Simulation summary

interstitial O near the a-HfO₂/a-Al₂O₃ interface, 5.1 Å into the amorphous Al2O3 from interface 2, bonded to 2 O at charge +2, bonded to 3 Al at charge -2; HSE06 (remark: one site in one model; the defect moves or rebonds away from this site; this method missed its lab check); Fermi contact coupling of 17O at the atom carrying the most spin, charge state -1: -47.6 MHz
near-interface Zn_Hf in an a-HfO₂/a-InGaZnO₄ stack, 1.3 Å into the amorphous HfO2 from interface 2, at a site bonded to 6 O; HSE06 (remark: one site in one model; this method missed its lab check); Fermi contact coupling of 17O at the atom carrying the most spin, charge state -1: -45.0 MHz
interstitial O near the a-Al₂O₃/a-In₃GaZn₂O₈ interface, 2.7 Å into the amorphous In3GaZn2O8 from interface 1, bonded to 1 In + 1 O + 1 Zn at charge +1, bonded to 2 Ga + 1 In at charge -2; HSE06 (remark: one site in one model; its depth differs with its charge; this method missed its lab check); Fermi contact coupling of 17O at the atom carrying the most spin, charge state +1: -51.8 MHz